DFT results

Within r2SCAN, yttrium platinum borocarbide (YPt2B2C) (space group No. 139) is found to have an average volume per atom of 13 Å^3/atom. o-Ni4B3 was studied in r2SCAN, where its bulk modulus B equals 277 GPa. Within PBEsol+DMFT at 600 K, paramagnetic, KTiO2 (space group R-3m) (double counting: following, kelvin: 600) is found to have a PM-state E_gap (DMFT) of 0.0 eV, a m*/m_DFT from DMFT of 2.5, a DMFT-calculated electronic heat capacity coefficient per f.u. of 18.0 mJ/(mol K²), a largest long-lived local moment along one axis in paramagnetic DMFT of 0.6 Bohr magnetons and a largest instantaneous local magnetic moment along one axis from DMFT of 1.34 Bohr magnetons. Within HSE06, ordered Hg0.5Cd0.5Te (space group No. 19) is found to have a calculated Eg of 1.3 eV.